Computed values

crystal	symmetry	method	bulk modulus B0 [GPa]	expt.
CoNi5Si3	I-4m2	PET-OMat-S (machine-learned potential)	178	-
In4Al3P4Bi3	R3m	MACE-MPA-0 (machine-learned potential)	56	-
Rb2Sb2TeSe3	P1	PBEsol	12	-
As2SeTe2	R-3m	optB88-vdW	35	-
Co5Ni3Pt2	Amm2	SevenNet-l3i5 (machine-learned potential)	212	-
Cs2NaGaBr6	Fm-3m	r2SCAN	20	-
1T-TaSe2	-	r²SCAN+rVV10	42	TaSe2 (phase not stated): bulk modulus = 44 GPa
FeCo3Pt3	Cm	MACE-MPA-0 (machine-learned potential)	220	-